formula & system & method & remark & result \\
\hline
free pair of neutral scandium and iron atoms & lowest electronic state found, head-on collision, by centre-of-mass energy & scalar-relativistic Hartree-Fock & not checked against measurements & minimum approach distance at an energy of 10 eV 1.508 Å; minimum approach distance at an energy of 30 eV 1.171 Å; minimum approach distance at an energy of 100 eV 0.897 Å; minimum approach distance at an energy of 300 eV 0.694 Å; minimum approach distance at an energy of 1000 eV 0.505 Å; minimum approach distance at an energy of 3000 eV 0.3371 Å \\
free pair of neutral nickel and ruthenium atoms & lowest electronic state found, head-on collision, by centre-of-mass energy & scalar-relativistic ωB97M-V & not checked against measurements & minimum approach distance at an energy of 1 eV 1.725 Å; minimum approach distance at an energy of 3 eV 1.637 Å; minimum approach distance at an energy of 10 eV 1.455 Å; minimum approach distance at an energy of 30 eV 1.255 Å; minimum approach distance at an energy of 100 eV 1.021 Å; minimum approach distance at an energy of 300 eV 0.807 Å \\
an isolated pair of neutral Na and Kr atoms & lowest electronic state found, head-on collision, by centre-of-mass energy & scalar-relativistic r2SCAN & not checked against measurements & minimum approach distance at an energy of 1000 eV 0.4671 Å; minimum approach distance at an energy of 3000 eV 0.3059 Å \\
free pair of neutral ruthenium and rhenium atoms & lowest electronic state found, head-on collision, by centre-of-mass energy & scalar-relativistic r2SCAN & not checked against measurements; lacks spin-orbit coupling, which matters here & minimum approach distance at an energy of 1 eV 1.685 Å; minimum approach distance at an energy of 3 eV 1.636 Å; minimum approach distance at an energy of 10 eV 1.525 Å; minimum approach distance at an energy of 30 eV 1.370 Å; minimum approach distance at an energy of 100 eV 1.157 Å \\
free pair of neutral lithium and silicon atoms & lowest electronic state found, head-on collision, by centre-of-mass energy & scalar-relativistic ωB97M-V & not checked against measurements & minimum approach distance at an energy of 1000 eV 0.2049 Å; minimum approach distance at an energy of 3000 eV 0.1073 Å \\
free pair of neutral bromine and technetium atoms & lowest electronic state found, head-on collision, by centre-of-mass energy & scalar-relativistic LDA & not checked against measurements & minimum approach distance at an energy of 1000 eV 0.634 Å; minimum approach distance at an energy of 3000 eV 0.458 Å \\
free pair of neutral titanium and rubidium atoms & lowest electronic state found, head-on collision, by centre-of-mass energy & scalar-relativistic LDA & not checked against measurements & minimum approach distance at an energy of 1 eV 2.062 Å; minimum approach distance at an energy of 3 eV 1.875 Å; minimum approach distance at an energy of 10 eV 1.620 Å; minimum approach distance at an energy of 30 eV 1.357 Å; minimum approach distance at an energy of 100 eV 1.059 Å; minimum approach distance at an energy of 300 eV 0.809 Å \\
free pair of neutral potassium and molybdenum atoms & lowest electronic state found, head-on collision, by centre-of-mass energy & scalar-relativistic MP2 & not checked against measurements; less sure, as one determinant describes the pair poorly & minimum approach distance at an energy of 1 eV 2.363 Å; minimum approach distance at an energy of 3 eV 2.035 Å \\
free pair of neutral nitrogen and ruthenium atoms & lowest electronic state found, head-on collision, by centre-of-mass energy & scalar-relativistic LDA & not checked against measurements & minimum approach distance at an energy of 1 eV 1.198 Å; minimum approach distance at an energy of 3 eV 1.169 Å; minimum approach distance at an energy of 10 eV 1.095 Å; minimum approach distance at an energy of 30 eV 0.974 Å; minimum approach distance at an energy of 100 eV 0.799 Å; minimum approach distance at an energy of 300 eV 0.624 Å \\
an isolated pair of neutral Cl and Sc atoms & lowest electronic state found, head-on collision, by centre-of-mass energy & scalar-relativistic ωB97M-V & not checked against measurements & minimum approach distance at an energy of 1000 eV 0.4625 Å; minimum approach distance at an energy of 3000 eV 0.3012 Å \\
free pair of neutral scandium and zinc atoms & lowest electronic state found, head-on collision, by centre-of-mass energy & scalar-relativistic LDA & not checked against measurements & minimum approach distance at an energy of 1 eV 1.993 Å; minimum approach distance at an energy of 3 eV 1.794 Å; minimum approach distance at an energy of 10 eV 1.510 Å; minimum approach distance at an energy of 30 eV 1.239 Å; minimum approach distance at an energy of 100 eV 0.961 Å; minimum approach distance at an energy of 300 eV 0.722 Å \\
free pair of neutral cobalt and thallium atoms & lowest electronic state found, head-on collision, by centre-of-mass energy & scalar-relativistic r2SCAN & not checked against measurements & minimum approach distance at an energy of 300 eV 0.891 Å; minimum approach distance at an energy of 1000 eV 0.661 Å; minimum approach distance at an energy of 3000 eV 0.4838 Å \\
free pair of neutral fluorine and molybdenum atoms & lowest electronic state found, head-on collision, by centre-of-mass energy & scalar-relativistic LDA & not checked against measurements & minimum approach distance at an energy of 1 eV 1.389 Å; minimum approach distance at an energy of 3 eV 1.340 Å; minimum approach distance at an energy of 10 eV 1.227 Å; minimum approach distance at an energy of 30 eV 1.064 Å; minimum approach distance at an energy of 100 eV 0.845 Å; minimum approach distance at an energy of 300 eV 0.656 Å \\
free pair of neutral nitrogen and technetium atoms & lowest electronic state found, head-on collision, by centre-of-mass energy & scalar-relativistic Hartree-Fock & not checked against measurements & minimum approach distance at an energy of 3000 eV 0.274 Å \\
an isolated pair of neutral Xe and Hf atoms & lowest electronic state found, head-on collision, by centre-of-mass energy & scalar-relativistic MP2 & not checked against measurements & minimum approach distance at an energy of 300 eV 1.007 Å \\
free pair of neutral silver and platinum atoms & lowest electronic state found, head-on collision, by centre-of-mass energy & scalar-relativistic LDA & not checked against measurements; lacks spin-orbit coupling, which matters here & minimum approach distance at an energy of 1 eV 1.907 Å; minimum approach distance at an energy of 3 eV 1.835 Å; minimum approach distance at an energy of 10 eV 1.681 Å; minimum approach distance at an energy of 30 eV 1.481 Å; minimum approach distance at an energy of 100 eV 1.225 Å \\
an isolated pair of neutral Ne and As atoms & lowest electronic state found, head-on collision, by centre-of-mass energy & scalar-relativistic ωB97M-V & not checked against measurements & minimum approach distance at an energy of 1 eV 2.193 Å; minimum approach distance at an energy of 3 eV 1.788 Å; minimum approach distance at an energy of 10 eV 1.378 Å; minimum approach distance at an energy of 30 eV 1.114 Å; minimum approach distance at an energy of 100 eV 0.868 Å; minimum approach distance at an energy of 300 eV 0.654 Å \\
free pair of neutral sulfur and ruthenium atoms & lowest electronic state found, head-on collision, by centre-of-mass energy & scalar-relativistic PBE0 & not checked against measurements & minimum approach distance at an energy of 1000 eV 0.544 Å; minimum approach distance at an energy of 3000 eV 0.372 Å \\
free pair of neutral scandium and barium atoms & lowest electronic state found, head-on collision, by centre-of-mass energy & scalar-relativistic LDA & not checked against measurements & minimum approach distance at an energy of 1 eV 2.128 Å; minimum approach distance at an energy of 3 eV 1.972 Å; minimum approach distance at an energy of 10 eV 1.726 Å; minimum approach distance at an energy of 30 eV 1.458 Å; minimum approach distance at an energy of 100 eV 1.141 Å; minimum approach distance at an energy of 300 eV 0.869 Å \\
an isolated pair of neutral Ge and Mo atoms & lowest electronic state found, head-on collision, by centre-of-mass energy & scalar-relativistic ωB97M-V & not checked against measurements & minimum approach distance at an energy of 1 eV 1.868 Å; minimum approach distance at an energy of 3 eV 1.766 Å; minimum approach distance at an energy of 10 eV 1.587 Å; minimum approach distance at an energy of 30 eV 1.368 Å; minimum approach distance at an energy of 100 eV 1.094 Å; minimum approach distance at an energy of 300 eV 0.846 Å \\
isolated neutral V–V diatomic system & lowest electronic state found, head-on collision, by centre-of-mass energy & scalar-relativistic CCSD(T) & not checked against measurements & minimum approach distance at an energy of 1 eV 1.423 Å; minimum approach distance at an energy of 3 eV 1.365 Å; minimum approach distance at an energy of 10 eV 1.250 Å; minimum approach distance at an energy of 30 eV 1.091 Å; minimum approach distance at an energy of 100 eV 0.879 Å; minimum approach distance at an energy of 300 eV 0.689 Å \\
free pair of neutral boron and cobalt atoms & lowest electronic state found, head-on collision, by centre-of-mass energy & scalar-relativistic PBE0 & not checked against measurements & minimum approach distance at an energy of 1 eV 1.261 Å; minimum approach distance at an energy of 3 eV 1.189 Å; minimum approach distance at an energy of 10 eV 1.042 Å; minimum approach distance at an energy of 30 eV 0.871 Å; minimum approach distance at an energy of 100 eV 0.675 Å; minimum approach distance at an energy of 300 eV 0.4972 Å \\
free pair of neutral iron and antimony atoms & lowest electronic state found, head-on collision, by centre-of-mass energy & scalar-relativistic MP2 & not checked against measurements & minimum approach distance at an energy of 1 eV 1.953 Å; minimum approach distance at an energy of 3 eV 1.833 Å; minimum approach distance at an energy of 10 eV 1.636 Å; minimum approach distance at an energy of 300 eV 0.860 Å \\
free pair of neutral molybdenum and iodine atoms & lowest electronic state found, head-on collision, by centre-of-mass energy & scalar-relativistic Hartree-Fock & not checked against measurements & minimum approach distance at an energy of 1000 eV 0.712 Å; minimum approach distance at an energy of 3000 eV 0.510 Å \\
an isolated pair of neutral Cl and Rb atoms & lowest electronic state found, head-on collision, by centre-of-mass energy & scalar-relativistic Hartree-Fock & not checked against measurements & minimum approach distance at an energy of 1 eV 2.047 Å; minimum approach distance at an energy of 3 eV 1.949 Å; minimum approach distance at an energy of 10 eV 1.727 Å; minimum approach distance at an energy of 30 eV 1.411 Å; minimum approach distance at an energy of 100 eV 1.074 Å; minimum approach distance at an energy of 300 eV 0.793 Å \\
free pair of neutral potassium and barium atoms & lowest electronic state found, head-on collision, by centre-of-mass energy & scalar-relativistic ωB97M-V & not checked against measurements & minimum approach distance at an energy of 1 eV 2.988 Å; minimum approach distance at an energy of 3 eV 2.392 Å; minimum approach distance at an energy of 10 eV 1.937 Å; minimum approach distance at an energy of 30 eV 1.559 Å; minimum approach distance at an energy of 100 eV 1.183 Å; minimum approach distance at an energy of 300 eV 0.878 Å \\
an isolated pair of neutral He and Se atoms & lowest electronic state found, head-on collision, by centre-of-mass energy & scalar-relativistic Hartree-Fock & not checked against measurements & minimum approach distance at an energy of 1 eV 1.973 Å; minimum approach distance at an energy of 3 eV 1.482 Å; minimum approach distance at an energy of 10 eV 1.060 Å; minimum approach distance at an energy of 30 eV 0.826 Å; minimum approach distance at an energy of 100 eV 0.596 Å; minimum approach distance at an energy of 300 eV 0.3952 Å \\
free pair of neutral carbon and zinc atoms & lowest electronic state found, head-on collision, by centre-of-mass energy & scalar-relativistic PBE0 & not checked against measurements & minimum approach distance at an energy of 1000 eV 0.3532 Å; minimum approach distance at an energy of 3000 eV 0.217 Å \\
free pair of neutral boron and zinc atoms & lowest electronic state found, head-on collision, by centre-of-mass energy & scalar-relativistic Hartree-Fock & not checked against measurements & minimum approach distance at an energy of 1000 eV 0.327 Å; minimum approach distance at an energy of 3000 eV 0.2006 Å \\
free pair of neutral copper and lead atoms & lowest electronic state found, head-on collision, by centre-of-mass energy & scalar-relativistic r2SCAN & not checked against measurements & minimum approach distance at an energy of 1000 eV 0.672 Å; minimum approach distance at an energy of 3000 eV 0.4952 Å \\
free pair of neutral phosphorus and rubidium atoms & lowest electronic state found, head-on collision, by centre-of-mass energy & scalar-relativistic r2SCAN & not checked against measurements & minimum approach distance at an energy of 1000 eV 0.520 Å; minimum approach distance at an energy of 3000 eV 0.3428 Å \\
an isolated pair of neutral Se and Pb atoms & lowest electronic state found, head-on collision, by centre-of-mass energy & scalar-relativistic r2SCAN & not checked against measurements; lacks spin-orbit coupling, which matters here & minimum approach distance at an energy of 1 eV 1.872 Å; minimum approach distance at an energy of 3 eV 1.811 Å; minimum approach distance at an energy of 10 eV 1.668 Å; minimum approach distance at an energy of 30 eV 1.464 Å; minimum approach distance at an energy of 100 eV 1.194 Å \\